First-principles data

With ωB97M-V/C-PCM//B3LYP-D4, we obtain for the splitting of the silicon–nitrogen bond of Si(OH)2-NH in the Si(OH)2NH(SiH2NH)3 ring, a molecular model of silicon nitride, on reaction with HF in water (with 3 extra explicit water molecules and 1 M etchant, via an associative route other than the lowest route identified) (remark: this method missed its lab check; ωB97M-V's Si-N barriers are far below those from measured etch rates) a Gibbs energy barrier at 25 °C (largest rise from the reactants or any minimum reached first) of 62.9 kJ/mol. With r2SCAN+rVV10, we obtain for wurtzite GaN with 25% Ca and 25% Si on the cation sublattice (fully relaxed, single Ga24Ca12Si12N48 SQS) (remark: not checked against measurements) a longitudinal sound speed along c at open circuit of 7.74 km/s. Calculations on the perovskite polymorph of LaAlO3 (single-domain I4/mcm film, (001) orientation, biaxial strain of -3%, a ≤ b in pseudocubic notation, fixed cell at 0 K) with r2SCAN+rVV10 with PBEsol's Born charges and ε∞ (remark: not checked against measurements) yield a permittivity between fields of ±1 MV/cm (normal to the film) of 30.2, a polarization induced by 1 MV/cm (normal to the film) of 2.59 μC/cm² and an energy density stored at 1 MV/cm (normal to the film) of 1.29 J/cm³. Calculations on an isolated Co adatom on 2 ML of pseudomorphic Co on Cu(111) with r2SCAN+rVV10 (remark: not checked against measurements; the added element's arrangement is assumed) yield a hopping diffusion barrier in the easiest direction of 0.071 eV.